When SnO (Pmn21) is calculated with HSE06, the calculated lowest direct band-gap energy E_dir is 2.804 eV. Experiment gives SnO (P4/nmm) a smallest direct gap of 2.5 eV.